Simulation summary

We ran rev-vdW-DF2 on the reaction Zn(C2H5)(hfac)* → Zn(hfac)* + C2H5* on Ir(111) (hfac: hexafluoroacetylacetonate) (remark: this method missed its lab check) and found that its transition-state energy relative to the adsorbed reactant is 0.13 eV and its saddle-point energy with respect to the gaseous reactant is -2.45 eV. When Si(CH3)3(OH)(ads) → Si(CH3)3(ads) + OH(ads) on Ru(0001) is calculated with r2SCAN+rVV10//rev-vdW-DF2 (remark: the same calculation in rev-vdW-DF2 missed its lab check), the transition-state energy relative to the adsorbed reactant is 1.14 eV and the saddle-point energy with respect to the gaseous reactant is 0.04 eV.